Simulation summary

Formula, Space group, Case, Method, DOS near EF (about ±0.2 eV) [states/eV per atom], Average electron speed at the Fermi level [10⁵ m/s]
VWCN, P3m1, "+1.6% uniaxial strain along [11-20], other dimensions held", rev-vdW-DF2, 0.227, 2.644